DFT results

| Formula | Symmetry | System | Method | Result |
|---|---|---|---|---|
| trigonal barium lanthanum palladium arsenide (BaLaPd2As2) | P-3m1, No. 164 | neutral oxygen interstitial (O(i)), 24-atom cell | BLYP | DOS near EF (about ±0.4 eV) 0.322 states/eV per atom |
| rhombohedral lanthanum rhodium germanide (La2Rh3Ge) | R-3m, No. 166 | neutral lanthanum vacancy defect (Vac(La)), 24-atom cell | HSE12 | DOS near EF (about ±0.4 eV) 0.382 states/eV per atom |
| tetragonal magnesium platinum aluminum silicide (Mg2Pt4AlSi3) | P-4m2, No. 115 | neutral platinum on the silicon site (Pt(Si)) (8-fold site), 40-atom cell | optB86b-vdW | DOS near EF (about ±0.4 eV) 0.354 states/eV per atom |
| Nb2ReSe8W | Pmm2, orthorhombic | neutral Re-on-Se antisite (site 4 of 4), simulation box of 24 atoms | rVV10 | DOS near EF (about ±0.4 eV) 0.379 states/eV per atom; total spin magnetic moment of the cell 0.000 μ_B; maximum atom-resolved spin moment 0.000 μ_B |